According to HSE06-D3(BJ)//r2SCAN+rVV10, the reaction InMe3 → InMe2* + Me* (dissociative adsorption) on bare WO$_{3}$(001) slab of the monoclinic polymorph (surface cell area 1.08 nm²) (remark: not checked against measurements) has a reaction energy (from the separated reactants to the product) of -0.36 eV. At the HSE06 on r2SCAN+rVV10 geometries level, tetragonal P42/nmc Hf$_{0.5}$Zr$_{0.5}$O$_{2}$ with Sr substituting 3.12% of the cation sites and charge-compensating vacancies on 1.56% of the O sites (in-plane lattice fixed to the polar phase's (001) plane at -1% biaxial strain, most stable orientation of this phase, one Zr$_{16}$Hf$_{15}$SrO$_{63}$ special quasirandom structure) (remark: not checked against measurements) shows a calculated band gap (counting any defect levels) of 5.7 eV. At the r²SCAN level, mode I cleavage on (110) in cubic CuPd [Pm$\bar{3}$m] (cleaved between atomic layers 2.11 Å apart, each surface terminated by both Cu and Pd) shows a traction (at a rigid opening of 1.05 Å) of 16.6 GPa, a traction (at a rigid opening of 1.4 Å) of 11.4 GPa, a traction (at a rigid opening of 1.9 Å) of 5.87 GPa, a traction (at a rigid opening of 2.6 Å) of 2.14 GPa and a traction (at a rigid opening of 3.6 Å) of 0.46 GPa. At the HISS level, a N dopant on an O site in ordered Hf$_{0.5}$Zr$_{0.5}$O$_{2}$ [Pc] (before capture: O site, 2 Hf + 2 Zr at d̄ = 2.19 Å, after capturing an electron: O site, 2 Hf + 2 Zr at d̄ = 2.19 Å, M = 0 μB (q = +5), 1 μB (q = +4), metastable at q = +4) (remark: it has rearranged away from the named sites; one charge is never the lowest (negative U); an unsure charge correction; the carrier changes its orbital on the way; a lower structure may be missing; such barriers missed their lab check, and real ones can be far lower) shows a Marcus capture barrier (electron capture at charge +5) of 0.05 eV. At the r²SCAN level, a Mn dopant on a C site in tetragonal Ti$_{2}$CN [I4$_{1}$/amd] (chemically ordered alloy) (remark: not checked against measurements) shows a solution energy (against bulk Mn and diamond) of 6.39 eV. According to r²SCAN, a Zn atom (bonded to 5 O; 3.41 Å from the defect) at an O vacancy holding one H (charge -1; as H on metal; the missing O was bonded to 2 In and 2 Zn; nearest metals Zn at 1.9 Å, In at 1.9 Å, Zn at 2.1 Å, In at 2.4 Å and Zn at 2.7 Å) in amorphous In-Zn-O with In:Zn = 1:3 (remark: such values missed their lab check; a learned potential made the glass; it may ionize in a larger cell; metals trap two of the electrons, and in HSE06 such forms are almost never as stable as charge +1) has a quadrupole coupling C_Q of ⁶⁷Zn of 25.7 MHz and a field-gradient asymmetry η of 0.27. According to TASK on r2SCAN+rVV10 geometries, 2H-MoTe$_{2}$ (P63/mmc) with 6.25% of the Te atoms replaced by O (1.6×10²¹ cm⁻³) (layered bulk, periodic dopants (q = 0), undoped r2SCAN+rVV10 cell, w/o SOC) (remark: not checked against measurements) has a number of free carriers per dopant in the host's bands of 0.00. According to transition-state theory on RPBE//r2SCAN+rVV10, the reaction Ge-O-H* + SiCl4 → Ge-O-SiCl3* + HCl (next cycle's ligand exchange; following O-H* + GeCl4 → O-GeCl3* + HCl and then O-GeCl3* + H2O → O-GeCl2(OH)* + HCl and then O-GeCl2(OH)* + H2O → O-GeCl(OH)2* + HCl and then O-GeCl(OH)2* + H2O → O-Ge(OH)3* + HCl; the grafted Ge is bonded to one O of the surface) on α-cristobalite SiO2(101) with 4.9 single silanols per nm² (1.63 nm² cell) (remark: r2SCAN+rVV10 missed its lab check on barriers; a lower path may exist) has a log10 of the rate of crossing the barrier in s⁻¹ (from the gas at 1 Torr, per free site, 100 °C) of -16.6, a log10 of the rate of crossing the barrier in s⁻¹ (from the gas at 1 Torr, per free site, 200 °C) of -12.9, a log10 of the rate of crossing the barrier in s⁻¹ (from the gas at 1 Torr, per free site, 300 °C) of -10.4 and a log10 of the rate of crossing the barrier in s⁻¹ (from the gas at 1 Torr, per free site, 400 °C) of -8.6. At the r2SCAN on r2SCAN+rVV10 geometries level, a C atom (in C2F3O2; bonded to 2 O and C) of the adsorbed product of the step OH* + CF3COOH → O2CCF3* + H2O on hydroxylated β-Ga2O3(010), with 5.8 terminal OH and 5.8 bridging OH per nm² (coverage 0.73 per nm²) (remark: the product may have lower forms; less sure, as electrons probably drifted into a level that the hole pulls down) shows a Bader charge of C (with the core hole, counting its charge) of 0.52 e and an adsorbate's gain of Bader electrons with the core hole (which overstates the charge transfer) of 0.24. According to RPBE//rev-vdW-DF2, the reaction cyclo[CH2CH2CH2CH2CH2CH2]* → cyclo[CH2CH2CH2CH2CH2CH]* + H* on Rh(100) (remark: the reactant is unbound in this method, so this means little) has an activation barrier from the adsorbed reactant of 0.71 eV. According to r2SCAN+rVV10, atomic fluorine (one atom) on free-standing pristine ML 1H-MoS$_{2}$ (at the maximum of the minimum-energy path through the sheet) (remark: bonds of the sheet break open) has a harmonic wavenumber of the guest with the sheet held still (highest mode) of 573 cm-1, a harmonic wavenumber of the guest with the sheet held still (2nd highest mode) of 364 cm-1 and a harmonic wavenumber of the guest with the sheet held still (3rd highest mode, negative if imaginary) of -246 cm-1. At the r2SCAN on HSE06 geometries level, a La dopant on an Al site neighboring a Zr dopant on an Al site in alpha-alumina [R$\bar{3}$c] (charge +2, spin 1/2, about C1 symmetry, nucleus: Al with 6 O at 1.77 to 2.24 Å, 2.24 Å from the atom with the most spin) shows a quadrupole coupling eQVzz/h of ²⁷Al of -8.02 MHz and a net spin on the atom (in its Voronoi cell) of -0.005 electrons. At the PBEsol on r2SCAN geometries level, Mg diffusing by the vacancy mechanism in cubic RuTi [Pm$\bar{3}$m] (Ti-site species + V_Ti pair, chemical-potential range cut off by elemental precipitation or spontaneous vacancies, stability against other compounds not imposed) (remark: the same calculation in r2SCAN missed its lab check; may not be converged with the cell's size; an upper bound; diffusion in real samples may be far faster) shows an activation energy of diffusion with equilibrium vacancies (Ru-rich) of 5.15 eV and an activation energy of diffusion with equilibrium vacancies (Ti-rich) of 6.66 eV. At the r²SCAN level, titanium impurity atoms dissolved in cubic gold [Fm$\bar{3}$m] (remark: this method missed its lab check on differences between solutes; this route is in doubt) shows an equilibrium activation energy of diffusion by vacancies, from its most stable site of 1.41 eV. According to r²SCAN, trigonal Ni$_{2}$Al$_{3}$ [P$\bar{3}$m1] (D5_13, tensile loading in the [2$\bar{1}$$\bar{1}$0] direction under uniaxial stress) has a distance between the Ni-Al neighbours that the load stretches most (at 0% tensile strain) of 2.517 Å, a distance between the Ni-Al neighbours that the load stretches most (at 1% tensile strain) of 2.530 Å, a distance between the Ni-Al neighbours that the load stretches most (at 2.5% tensile strain) of 2.550 Å, a distance between the Ni-Al neighbours that the load stretches most (at 5% tensile strain) of 2.586 Å, a distance between the Ni-Al neighbours that the load stretches most (at 7.5% tensile strain) of 2.624 Å and a distance between the Ni-Al neighbours that the load stretches most (at 10% tensile strain) of 2.664 Å. At the rev-vdW-DF2 level, H$_{2}$O/RhSi(011) (MnP-type, b < a < c setting, Si-terminated) with 12.6 Si/nm² preadsorbed (1.58 nm² surface supercell) (remark: the surface itself rearranges; the layer rearranges into a higher form than its reference, and a lower one may exist; the search may have missed a lower arrangement of the layer) shows a net Bader charge on the adsorbate of -0.15 e, a work function change on adsorption of -0.11 eV and a highest harmonic wavenumber of the adsorbate of 3231 cm-1. According to HSE, interstitial hydrogen near the interface between amorphous La$_{2}$O$_{3}$ and the underlying amorphous SiO$_{2}$ (5.5 Å from interface 1 inside amorphous La$_{2}$O$_{3}$, coordinated by 1 La + 1 O in the +2 charge state and by 4 La in the -1 state, Fermi level at the a-La$_{2}$O$_{3}$ valence-band maximum, isolated H$_{2}$ molecule as reference) (remark: one site in one model; not converged with the cell's size; its depth differs with its charge; not checked against measurements) has a formation energy (charge -1) of 3.26 eV. According to ωB97M-V/C-PCM//B3LYP-D4, the wet-chemical oxidation of the Si-Ge bond in SiGe (Si(GeH$_{3}$)$_{2}$(OH)-GeH$_{3}$ cluster) by F⁻-containing aqueous H$_{2}$O$_{2}$ (3 extra waters included explicitly, relative to the preassociated etchant at 1 M, multistep oxidation path) (remark: this method missed its lab check; the change with temperature is unreliable; ωB97M-V's barriers for Ge and SiGe are far above those from measured etch rates) has a log10 of the Eyring rate per bond in s⁻¹ (80 °C, 1 mol/L of preassociated etchant) of 1.6. At the LAK on r2SCAN geometries level, an O atom (bonded to 2 In and 1 Ga; 3.05 Å from the defect) at an O vacancy (charge 0; the missing O was bonded to 3 In and 1 Ga; nearest metals In at 1.9 Å, In at 2.1 Å, In at 2.4 Å, Ga at 2.4 Å and Ga at 3.7 Å) in a-In–Ga–Zn–O with cation ratio In:Ga:Zn = 3:2:1 (remark: such values missed their lab check; a learned potential made the glass; it may ionize in a larger cell) shows a quadrupole coupling C_Q of ¹⁷O of 4.66 MHz. According to HSE, a vacant O site near the interface of the Hf$_{0.5}$Zr$_{0.5}$O$_{2}$/SiO$_{2}$ stack on the (001) face of Si (0.9 Å into the amorphous SiO2 from interface 2, the first interface of SiO2 with Hf0.5Zr0.5O2, at a site bonded to 1 Si + 1 Zr, Fermi level at the VBM of Si, against O2 molecules) (remark: one site in one model; not checked against measurements) has a formation energy (charge +1) of 5.92 eV and a formation energy (charge 0) of 5.94 eV. According to optB88-vdW//rev-vdW-DF2, the elementary step acac* → CH$_{3}$C(O)CHC(CH$_{2}$)O* + H* on RuAl(110) terminated by both Al and Ru (acac: acetylacetonate) (remark: not checked against measurements) has a reaction energy (each species adsorbed separately) of -0.11 eV. According to rev-vdW-DF2//r2SCAN+rVV10, the reaction H(surface) + 1/2 F2(g) → F(surface) + 1/2 H2(g) on 4H-SiC(000-1), with one H on each top C atom, after replacing 9.2 H per nm² by F (0.98 nm² cell) (remark: r2SCAN+rVV10 missed its lab check on metals; a rebuilt layer, which a real surface needn't reach; on the hexagonally stacked one of this polytype's two terraces; this coverage is unstable against its neighbours, or a lower structure was missed) has a mean reaction energy (from zero up to this coverage) of -2.49 eV. According to PBEsol on r2SCAN geometries, an extra Rh atom in amorphous SiO$_{2}$ with one OH group per six Si (total charge 0, sample mean over the set of cells) (remark: not checked against measurements; the glass is a bond-switching model; a lower path may be missing) has a barrier to migrate 10 Å from its lowest site of 1.60 eV. At the CCSD(T)//ωB97X-D3(BJ) level, the reaction ReO$_{2}$F$_{3}$(g) → ReO$_{2}$F$_{2}$(g) + F(g) (remark: not checked against measurements; some of this molecule's thresholds have a large triples correction) shows a bond dissociation energy at 0 K of 4.13 eV. At the LDA level, a parallel bilayer of WSi2N4 in AbBcBbA AbBcBbA stacking (ε$_{xx}$ = ε$_{yy}$ = +2%, atomic planes listed from the bottom, A/B/C for anions and a/b/c for cations) (remark: not checked against measurements) shows an energy relative to AbBcBbA BcCaCcB stacking of 49.38 meV per unit cell and an interlayer spacing between the facing atomic planes of 3.663 Å. According to rev-vdW-DF2, the I adatom on PF$_{3}$-precovered, Si-terminated Mo$_{3}$Si(110) (3.7 PF$_{3}$ per nm²) (1.35 nm² surface supercell) has a net Bader charge on the adsorbate of -0.30 e, a work function change on adsorption of 0.00 eV and a highest harmonic wavenumber of the adsorbate of 107 cm-1. At the ωB97M-V/C-PCM//B3LYP-D4 level, the aqueous cleavage of the Ge-O bond of Ge(GeH3)3-OH (a cluster model of germanium) by OH⁻ (extra explicit waters: 3, etchant: 1 M, mechanism: associative) (remark: this method missed its lab check) shows a Gibbs energy of the reactant complex relative to the separated reactants (25 °C) of 11.2 kJ/mol, a Gibbs energy of the intermediate relative to the separated reactants (adduct, 25 °C) of 29.6 kJ/mol, a Gibbs energy of the second transition state relative to the separated reactants (Ge-O breaks and H transfer, 25 °C) of 28.7 kJ/mol and a Gibbs energy of the product complex relative to the separated reactants (25 °C) of 9.2 kJ/mol. At the transition-state theory on HSE06-D3(BJ)//r2SCAN+rVV10 level, the reaction PH2C(CH3)3(g) → PHC(CH3)3* + H* (dissociative adsorption; PHC(CH3)3 goes to the In atom and H to the As atom) at a threefold atom at the trench's edge and the dimer atom that it bears (bare In and bare As) on clean InAs(001)-(2×4)β2 (surface cell area 2.96 nm²) (remark: r2SCAN+rVV10 missed its lab check on barriers) shows a log10 of the rate constant of crossing the barrier in s⁻¹ (from the adsorbed state, 400 °C) of 3.4, a log10 of the rate constant of crossing the barrier in s⁻¹ (from the adsorbed state, 550 °C) of 5.1 and a log10 of the rate constant of crossing the barrier in s⁻¹ (from the adsorbed state, 700 °C) of 6.3. At the BEEF-vdW on rev-vdW-DF2 geometries level, an ordered monolayer of the thiol C10H5F17S (R-SH → RS* + H*, R = 1H,1H,2H,2H-perfluorodecyl, H* on a surface anion) on bare AlN(10-10) (3.24 molecules per nm², 1 per cell) (remark: this kind of calculation missed its lab check; such changes were mostly too negative) shows a change in work function on coating (the step in the vacuum level, with no band bending) of 0.75 eV. At the transition-state theory on ωB97M-V//r2SCAN+rVV10 level, the ligand transfer F* + SOCl2 → Cl* + SOFCl, which hands Cl to a top Zr atom (originally bonded to 6 F) on ($\bar{1}$11) surface of β-ZrF$_{4}$ (surface unit cell of 1.80 nm²) (remark: r2SCAN+rVV10 missed its lab check on barriers; the barrier may be largely the molecule's release from another site) shows a log10 of the rate of crossing the barrier in s⁻¹ (from the gas at 1 Torr, per free site, 150 °C) of -9.5, a log10 of the rate of crossing the barrier in s⁻¹ (from the gas at 1 Torr, per free site, 250 °C) of -7.7, a log10 of the rate of crossing the barrier in s⁻¹ (from the gas at 1 Torr, per free site, 350 °C) of -6.4, a log10 of the rate constant of crossing the barrier in s⁻¹ (from the adsorbed state, 150 °C) of -6.3, a log10 of the rate constant of crossing the barrier in s⁻¹ (from the adsorbed state, 250 °C) of -2.8 and a log10 of the rate constant of crossing the barrier in s⁻¹ (from the adsorbed state, 350 °C) of -0.4. At the HSE06 on r2SCAN geometries level, an H atom (neighbours Zn at 1.67 Å (which has 3 O), Zn at 2.00 Å (4 O); nearest O at 2.68 and 2.69 Å) at an O vacancy holding one H (charge 0; as H on metal; the missing O was bonded to 1 In and 3 Zn; nearest metals Zn at 2.0 Å, Zn at 2.0 Å, In at 2.2 Å, Zn at 2.8 Å and In at 3.0 Å) in amorphous In-Ga-Zn oxide (In:Ga:Zn = 3:1:1) (remark: a learned potential made the glass; it may ionize in a larger cell; this form is never the stable one in HSE06) shows a net s spin on the atom (in its PAW sphere) of 0.021 electrons. At the harmonic transition-state theory on RPBE//rev-vdW-DF2 level, the reaction Ir(CH2CHCHCH2)(Cp)* → Ir(CH2CHCHCH2)* + (Cp)* on Ir(211) precovered with 1.6 (Cp) per nm² (1.82 nm² surface supercell) (remark: the barrier may be too high, as the path starts above the reactants' lowest state; DFT didn't follow the whole path; may be too fast, as any rise to the separated fragments isn't counted) shows a log10 of the forward rate constant in s⁻¹ (200 °C) of -14.0, a log10 of the forward rate constant in s⁻¹ (300 °C) of -9.5, a log10 of the forward rate constant in s⁻¹ (400 °C) of -6.3 and a log10 of the reaction probability per collision from the gas (300 °C, if the layer doesn't block it) of -15.0.